missing O atom near the interface of amorphous SiO₂ with amorphous InGaZnO₄, atomistic model 2, 4.2 Å into the amorphous InGaZnO4 from interface 1, at a site bonded to 3 Ga / HISS (remark: one site in one model; one charge is only metastable; the glass itself may hold the carrier; includes a wider rearrangement of the stack; not converged with the cell's size; a lower structure may be missing; the same calculation in HSE06 missed its lab check) / transition level above valence band of amorphous InGaZnO4 (+2/+1): 4.05 eV
an O vacancy with added 2 F near the interface of amorphous Al2O3 on amorphous InGaZnO4, 0.7 Å into the amorphous InGaZnO4 from interface 2 / HSE06 (remark: one site in one model; a metastable level; this method missed its lab check) / transition level above valence band of amorphous InGaZnO4 (+2/+1): 1.41 eV / transition level above valence band of amorphous InGaZnO4 (+1/0): 1.31 eV